Simulation summary

| compound | symmetry | theory | Drude plasma energy ħΩ_p [eV] | rms Fermi velocity ⟨v_F²⟩^(1/2) [×10⁵ m/s] | electrical resistivity times electron MFP [×10⁻¹⁶ Ω m²] | ħω_p,min [eV] | ωp,max [eV] | ρλ product along the best axis [×10⁻¹⁶ Ω m²] |
|---|---|---|---|---|---|---|---|---|
| Mg-Ir-Ag-In compound Mg3IrAg2In3 | No. 189 | DFT-r2SCAN | 4.59 | 7.15 | 19.4 | 3.78 | 4.95 | 17.2 |
| Ni-Pt compound Ni3Pt | No. 12 | DFT-r2SCAN | 6.09 | 4.83 | 7.53 | 5.10 | 6.87 | 6.17 |